DFT results

With HSE06 on r2SCAN geometries, we obtain for an O atom (bonded to 4 Zn; 3.64 Å from the defect) at interstitial H (charge +1; as a hydroxyl; nearest metals Zn at 2.3 Å, Zn at 2.5 Å, In at 2.5 Å, In at 2.6 Å and In at 2.8 Å) in am-InGaZnO<sub>4</sub> (remark: such values missed their lab check; a learned potential made the glass) a ¹⁷O NMR quadrupolar coupling parameter C_Q of -2.77 MHz.